Computed values

When Ta3Pd (#65) is calculated with DFT (PBEsol), the min. optical phonon freq. at Γ (imag. as negative) is 62.01 cm-1. When Y2GaAl4Si (#38) is calculated with r2SCAN meta-GGA, the first-shell Al bond distance (max.) is 3.400 Å. We ran DFT (PBEsol) on LaCsSe2 (#166) and found that its elastic stiffness constant C13 is 22.23 GPa, its elastic stiffness constant C33 is 58.82 GPa, its elastic stiffness constant C44 is 19.76 GPa, its Poisson's ratio from the Hill-averaged bulk and shear moduli is 0.269, its longitudinal sound velocity vl (polycrystalline) is 3.414 km s⁻¹ and its transverse elastic wave velocity in the polycrystal is 1.919 km s⁻¹. When HfTiP (#189) is calculated with rMS-RPBEl, the mean atomic volume is 16.0 Å^3/atom. When YCuCoGe2 (#119) is calculated with r2SCAN meta-GGA, the DOS within ~0.2 eV of EF is 0.377 states/eV per atom, the DOS spin polarization near EF is -23.05 % and the max. atomic spin moment ms is 1.404 Bohr magnetons. When Al2ZrTaN4 (#10) is calculated with RPA@r2SCAN, the ΔHf is -1.25 eV per atom. When Y2CS (#166) is calculated with r2SCAN meta-GGA, the a-axis length is 3.720 Å, the unit cell dimension c is 19.06 Å, the density is 4.838 g cm⁻³ and the average nearest-neighbour interatomic distance is 2.606 Å. When Na3PTe4 (Pmn21) is calculated with PBEsol+D3(BJ), the average electron effective mass is 0.82 m₀. We ran r2SCAN meta-GGA on VBAsO (#129) and found that its calculated energy band gap is 0.00 eV. We ran rVV10 on C2F6Hg2O6S2 (#2) (pressure: 3 GPa) (remark: doubtful) and found that its average electron effective mass is 5.52 m₀. When ZrTi3Se12 (#8) (-1% uniaxial deformation along [100]) is calculated with HSE06+D3, the calculated energy band gap is 0.76 eV. We ran DFT (PBEsol) on Ta6HgAu (P4/mmm) and found that its mean atomic volume is 17.8 Å^3/atom. When Ag2Sn5 (#12) is calculated with DFT (PBEsol), the density is 8.155 g cm⁻³, the average nearest-neighbour interatomic distance is 3.017 Å, the a-axis length is 5.735 Å, the b-axis length is 3.401 Å, the unit cell dimension c is 17.08 Å and the conventional unit-cell parameter β is 98.42 deg. When Cu3SbTe4 (#215) is calculated with r2SCAN meta-GGA, the DOS within ~0.2 eV of EF is 0.360 states/eV per atom. We ran r2SCAN+rVV10 on InSbSSe2 (#156) and found that its onset of the high-absorption region (α ≥ 10/μm) is 1.753 eV, its power reflection coefficient at 589 nm is 48.15 %, its n(589 nm) is 4.596, its extinction coefficient κ (λ = 589 nm) is 2.035, its n(193 nm) is 1.086 and its extinction coefficient κ (λ = 193 nm) is 1.620. When La (bcc, Im-3m) at ambient pressure is measured, the C44 is 10 GPa (bcc phase, stabilised by temperature). When La (Im-3m) (at 2 GPa) is calculated with HSE06 hybrid DFT, the DOS within ~0.2 eV of EF is 2.393 states/eV per atom, the average vF is 3.424 10⁵ m/s, the elastic stiffness constant C11 is -35.20 GPa, the elastic stiffness constant C12 is 61.70 GPa and the elastic stiffness constant C44 is -3.13 GPa. We ran r2SCAN meta-GGA on Rb2NaCoH6 (#164) (shear strain of +1.2% between the [0001] and [1-100] directions) and found that its median energy of optical transitions is 6.837 eV, its strain energy per atom is 0.039 meV per atom and its shear stress τ is 0.062 GPa. We ran DFT (PBEsol) on BeHgZn2Se4 (#160) (+2% uniaxial deformation along [0001]) (remark: doubtful: the gap is so narrow that the bands may be inverted) and found that its hole eff. mass (directional harmonic avg.) is 0.142 m₀. When ZrTa6Nb2 (#164) is calculated with HSE06 hybrid DFT (remark: doubtful: it includes the strain energy of another functional's geometry), the ΔHf is 0.06 eV per atom. When NiGe2P3 (#8) (lattice parameters set to NiSi2P3 values) is calculated with r2SCAN meta-GGA, the power reflection coefficient at 589 nm is 35.38 %, the n(589 nm) is 3.305, the extinction coefficient κ (λ = 589 nm) is 1.388, the n(193 nm) is 1.674 and the extinction coefficient κ (λ = 193 nm) is 2.719. When In2Al5As4Sb3 (#160) is calculated with PET-OMat-S (machine-learned potential), the ΔHf is -0.25 eV per atom. We ran DFT (PBEsol) on Y4LuP5 (#87) and found that its power reflection coefficient at 589 nm is 37.78 %, its n(589 nm) is 3.137, its extinction coefficient κ (λ = 589 nm) is 1.748, its n(193 nm) is 1.854 and its extinction coefficient κ (λ = 193 nm) is 2.262. We ran HSE06 hybrid DFT on AlInS2 (#166) (lattice parameters set to ScInS2 values) and found that its calculated energy band gap is 0.35 eV. When LuPd5Al4 (#123) is calculated with DFT (PBEsol), the bulk modulus is 153 GPa. When Zr2SnSiO8 (#44) is calculated with r2SCAN meta-GGA, the mean atomic volume is 11.4 Å^3/atom. When Fe5Co3 (#139) is calculated with DFT (PBEsol), the mean atomic volume is 11.0 Å^3/atom. We ran r2SCAN+SOC on W3Pd2 (#139) ((110) biaxial strain, ε = +3%) and found that its DOS within ~0.2 eV of EF is 0.717 states/eV per atom. When BaRu2Ge2 (Fddd) (+3% biaxial strain in the (010) plane, other dimensions held) is calculated with r2SCAN meta-GGA, the average nearest-neighbour interatomic distance is 2.655 Å, the minimum distance from Ba to its nearest neighbors is 3.452 Å and the first-shell Ba bond distance (max.) is 3.808 Å. When Ta4ZnSnC2 (#187) is calculated with DFT (PBEsol), the ΔHf is -0.41 eV per atom. When RhCo2Cu2Al5 (#12) is calculated with MACE-MPA-0 (machine-learned potential), the min. optical phonon freq. at Γ (imag. as negative) is 75.15 cm-1. When LiMgSc8Ag2Zn4 (P2/m) is calculated with DFT (PBEsol), the ΔHf is -0.24 eV per atom. We ran B1WC on Zr3Ni4Sb2As2 (#121) and found that its calculated smallest direct gap is 1.581 eV.